compound & symmetry & theory & result \\
\hline
I4 Mn1 Pb1 & No. 166 & r²SCAN with spin-orbit coupling, self-consistent & magnetic anisotropy energy density K calculated self-consistently with r²SCAN 0.04 MJ/m³; magnetocrystalline anisotropy energy (MAE) per magnetic atom from self-consistent r²SCAN calculations 0.053 meV \\
full-Heusler ScCo$_2$Sn & - & r²SCAN with spin-orbit coupling, self-consistent & magnetic anisotropy energy density K calculated self-consistently with r²SCAN -0.66 MJ/m³; magnetocrystalline anisotropy energy (MAE) per magnetic atom from self-consistent r²SCAN calculations -0.124 meV \\
Cl6 Cr1 K2 Li1 & No. 164 & r²SCAN with spin-orbit coupling, self-consistent & magnetic anisotropy energy density K calculated self-consistently with r²SCAN 0.00 MJ/m³ \\
Au1 F4 Fe1 & No. 12 & r²SCAN with spin-orbit coupling, self-consistent & magnetic anisotropy energy density K calculated self-consistently with r²SCAN 0.22 MJ/m³; magnetocrystalline anisotropy energy (MAE) per magnetic atom from self-consistent r²SCAN calculations 0.151 meV \\